compound & case & method & remark & result \\
\hline
WS$_2$ (2H polytype, P63/mmc) containing 7.7×10²⁰ P atoms per cm³ on 2.08% of its S lattice sites & layered bulk, neutral dopants in a periodic supercell, undoped r2SCAN+rVV10 lattice parameters, without SOC & LAK on r2SCAN+rVV10 geometries & not checked against measurements & valence band maximum minus Fermi energy for the pristine crystal with an equal number of holes in the rigid-band picture 0.437 eV; DOS at the Fermi level in the rigid-band approximation (undoped host, same hole density) 3e+21 per eV per cm³ \\
bulk Ge (Fd-3m) containing Al_Ge defects at a site fraction of 1.85% (8.1×10²⁰ cm⁻³) & periodic neutral impurities, r2SCAN lattice of the undoped host, spin-orbit coupling neglected, conduction band minimum taken at the L point & r²SCAN & not checked against measurements & valence band maximum minus Fermi energy for the pristine crystal with an equal number of holes in the rigid-band picture 0.364 eV; DOS at the Fermi level in the rigid-band approximation (undoped host, same hole density) 3.7e+21 per eV per cm³ \\
Si3Ge (P-4m2) with In on 4.17% of the Si sites (1.5×10²¹ cm⁻³) & ordered alloy, periodic array of neutral dopants, site beside 2 Si and 2 Ge, at the undoped r2SCAN lattice, site symmetry mm2, no spin-orbit coupling & r²SCAN & not checked against measurements; another form is close in energy, and other methods may prefer it & E$_V$ − E$_F$ (undoped host with the same number of holes in jellium) 0.428 eV \\
2H-MoS2 (P63/mmc) with Ta on 4.17% of the Mo sites (7.7×10²⁰ cm⁻³) & bulk layered crystal, periodic array of neutral dopants, at the undoped r2SCAN+rVV10 lattice, no spin-orbit coupling & HSE06 on r2SCAN+rVV10 geometries & not checked against measurements & distance of E$_F$ below the VB edge 0.390 eV; depth of E$_F$ below the CB edge 1.777 eV \\
SiGe (F-43m) with Al on 3.7% of the Si sites (8.7×10²⁰ cm⁻³) & ordered alloy, periodic array of neutral dopants, at the undoped r2SCAN lattice, no spin-orbit coupling & HSE06 on r2SCAN geometries & not checked against measurements & E$_V$ − E$_F$ (undoped host with the same number of holes in jellium) 0.334 eV \\
2H-MoS$_2$ (space group P63/mmc) doped with 2.3×10²¹ cm⁻³ tantalum occupying 12.5% of the molybdenum sites & layered bulk, neutral dopants in a periodic supercell, undoped r2SCAN+rVV10 lattice parameters, without SOC & LAK on r2SCAN+rVV10 geometries & not checked against measurements & valence band maximum minus Fermi energy for the pristine crystal with an equal number of holes in the rigid-band picture 0.719 eV; DOS at the Fermi level in the rigid-band approximation (undoped host, same hole density) 8e+21 per eV per cm³ \\
2H-WSe2 (P63/mmc) with Nb on 12.5% of the W sites (2.0×10²¹ cm⁻³) & bulk layered crystal, periodic array of neutral dopants, at the undoped r2SCAN+rVV10 lattice, no spin-orbit coupling & HSE06 on r2SCAN+rVV10 geometries & not checked against measurements & valence band maximum minus Fermi energy for the pristine crystal with an equal number of holes in the rigid-band picture 0.462 eV; DOS at the Fermi level in the rigid-band approximation (undoped host, same hole density) 1.1e+22 per eV per cm³ \\
InAs (space group F-43m) doped with 5.6×10²⁰ cm⁻³ C occupying 3.12% of the As sublattice & periodically arranged neutral impurities, cell dimensions from r2SCAN+rVV10 for the undoped crystal, no spin-orbit interaction & TASK on r2SCAN geometries & not checked against measurements & valence band maximum minus Fermi energy for the pristine crystal with an equal number of holes in the rigid-band picture 0.188 eV; DOS at the Fermi level in the rigid-band approximation (undoped host, same hole density) 4.5e+21 per eV per cm³ \\
bulk Si (Fd-3m) containing Al_Si defects at a site fraction of 0.781% (3.9×10²⁰ cm⁻³) & periodic dopants in the neutral charge state, lattice vectors of the r2SCAN-relaxed undoped host, spin-orbit effects omitted & HSE06 on r2SCAN geometries & not checked against measurements & E$_V$ − E$_F$ (undoped host with the same number of holes in jellium) 0.165 eV \\
GaN (P63mc) with Mg on 2.78% of the Ga sites (1.2×10²¹ cm⁻³) & periodic array of neutral dopants, at the undoped r2SCAN lattice, no spin-orbit coupling & TASK on r2SCAN geometries & not checked against measurements & valence band maximum minus Fermi energy for the pristine crystal with an equal number of holes in the rigid-band picture 0.164 eV; DOS at the Fermi level in the rigid-band approximation (undoped host, same hole density) 1.2e+22 per eV per cm³ \\
InP (F-43m) with Ge on 6.25% of the P sites (1.2×10²¹ cm⁻³) & periodic array of neutral dopants, at the undoped r2SCAN+rVV10 lattice, no spin-orbit coupling & HSE06 on r2SCAN geometries & not checked against measurements & valence band maximum minus Fermi energy for the pristine crystal with an equal number of holes in the rigid-band picture 0.284 eV; DOS at the Fermi level in the rigid-band approximation (undoped host, same hole density) 6.8e+21 per eV per cm³ \\
GaN (P63mc) with Cd on 2.08% of the Ga sites (9.2×10²⁰ cm⁻³) & periodic array of neutral dopants, at the undoped r2SCAN lattice, no spin-orbit coupling & LAK on r2SCAN geometries & not checked against measurements & valence band maximum minus Fermi energy for the pristine crystal with an equal number of holes in the rigid-band picture 0.133 eV; DOS at the Fermi level in the rigid-band approximation (undoped host, same hole density) 1.1e+22 per eV per cm³ \\